Ca2MgGa3Al4 (space group P-4m2)
functional: DFT-r2SCAN
remark: metallic, and in good metals electrons carry most of the heat
bulk over shear modulus: 1.57
longitudinal sound speed: 5.66 km/s
transverse sound speed: 3.32 km/s
mean sound speed: 3.68 km/s
Debye temperature: 400 K
minimum lattice thermal conductivity: 0.91 W/(m K)